Calculated properties

## Al_Hf near the a-HfO2/a-Al2O3 interface, d = 1.1 Å from interface 2 into a-HfO2, local coordination 6 × O
r2SCAN meta-GGA results
remark: one site in one model; a metastable level in HSE06; the glass itself may hold the carrier; the same calculation in HSE06 missed its lab check
ε(0/-1) − E_VBM, a-HfO2: 0.41 eV

## N on O's site near the interface of amorphous HfO2 on amorphous SiO2, 1.3 Å into the amorphous HfO2 from interface 1, at a site bonded to 3 Hf
HISS results
remark: one site in one model; a metastable level in HSE06; the same calculation in HSE06 missed its lab check
ε(0/-1) − E_VBM, a-HfO2: 2.62 eV